First-principles data

When a C atom (in C6H16NSi; bonded to H, N and 2 C; one of 2 alike) of reacted SiH3(NiPr2) (split into C6H16NSi (on Co and Si) and H (on Co and Si)) on bare CoSi2(111), ending in a Si-Co-Si trilayer (coverage 0.91 per nm²) is calculated with RPBE ΔSCF on r²SCAN+rVV10 geometries (remark: its lab check passed, but had no case like this; other products may be lower), the binding energy of the C 1s photoemission line (zero at the Fermi level, calibrated using one measured line) is 285.42 eV.

When the etch step (*N)2(*NH)Si(OH) + H2O(g) → (*N)2Si(OH)2···*NH2 (H2O adding across the Si-N back bond (to *NH)) on β-Si₃N₄(0001) with surface group densities of 6.0 nm⁻² for OH and 6.0 nm⁻² for NH (1.50 nm² cell) is calculated with transition-state theory on HSE06-D3(BJ)//r²SCAN+rVV10 with a ωB97M-V cluster correction (remark: r2SCAN+rVV10 missed its lab check on barriers; the surface is metastable, as it has a lower form), the log10 of the reaction rate per free site in s⁻¹ from the gas phase at 1 Torr and 25 °C is -24.7, the log10 of the reaction rate per free site in s⁻¹ from the gas phase at 1 Torr and 250 °C is -13.3, the log10 of the reaction rate per free site in s⁻¹ from the gas phase at 1 Torr and 600 °C is -7.1, the log10 of the rate constant in s⁻¹ for reaction from the adsorbed state at 25 °C is -22.5, the log10 of the rate constant in s⁻¹ for reaction from the adsorbed state at 250 °C is -7.5 and the log10 of the rate constant in s⁻¹ for reaction from the adsorbed state at 600 °C is 0.4.